First-principles data

At the r²SCAN level, Pt at the Ni position (PtNi) in cubic Rh-Ni compound Rh$_3$Ni (space group Pm$\bar{3}$m, no. 221) (1 in 8) shows an electronic DOS in a window of about ±0.4 eV centered on the Fermi energy of 1.123 states/eV per atom, a spin polarization around the Fermi energy of -17.58 % and a largest atomic spin magnetic moment of 1.029 Bohr magnetons.
At the r²SCAN level, N substituting for O (next to 2 Ca and 3 In) in CaIn2O4 (space group Cmcm) (1 in 16) shows a substitutional energy of 5.11 eV.
At the HISS level, the (110) surface of CoPtNi3 (space group I4mm) (3.6 Å film) shows a computed bandgap of 0.00 eV.
According to r²SCAN, cubic Cu-Sn-Pb compound Cu$_4$Sn$_3$Pb$_5$ (space group P$\bar{4}$3m, no. 215) has a V/N of 24.1 Å³/atom.
According to MACE-MPA-0 (machine-learned potential), a neutral N vacancy (site 3 of 5) in Ga5AlN5P (space group Cm) (36-atom cell, from the pure elements) has a formation enthalpy of 2.31 eV.
According to HSE, the (110) surface of La2IrPd (space group Fm-3m) (10.1 Å film) has a WF of 2.64 eV.
According to r²SCAN, N at the O position (NO) in monoclinic PuCs$_2$O$_2$Cl$_4$ (space group C2/m, no. 12) (12.5% N) has a total magnetic moment per cell of 7 Bohr magnetons and a largest atomic spin magnetic moment of 2.278 Bohr magnetons.
According to PET-OMat-S (machine-learned potential), the neutral S vacancy (VS) (site 2 of 3) in trigonal W$_2$Ta$_2$S$_3$Se$_5$ (space group P3m1, no. 156) (36-atom cell, from the pure elements) (remark: doubtful: it includes the strain energy of another functional's geometry) has a formation enthalpy of 3.50 eV.
According to r²SCAN, a sheet of InSiS3 has an EA of 4.41 eV.
According to DFT-LDA, SnGe9 (space group I-4m2) has an electronic DOS in a window of about ±0.4 eV centered on the Fermi energy of 0.042 states/eV per atom.
At the WC level, Sn at the P position (SnP) in hexagonal Cu$_3$P (1 in 6) shows an electronic DOS in a window of about ±0.4 eV centered on the Fermi energy of 0.189 states/eV per atom.
At the HSE level, neutral C in an interstitial position (C$_{\mathrm{i}}$) in tetragonal chromium silicide CrSi (space group P4/nmm, no. 129) (32-atom cell, Cr-rich) (remark: doubtful: it includes the strain energy of another functional's geometry) shows a formation enthalpy of 2.34 eV.